{"formula": "Co_Ni defect at the Σ9 (221)[1-10] symmetric tilt GB in CsCl-type NiAl", "case": "boundary loaded with 1.35 solute atoms per nm²", "xc": "PBEsol", "remark": "not checked against measurements; a lower structure may exist; the solute's site lies off the boundary plane", "segregation energy from the same sort of site in bulk NiAl (negative if bound) (most stable site) [eV]": 0.07}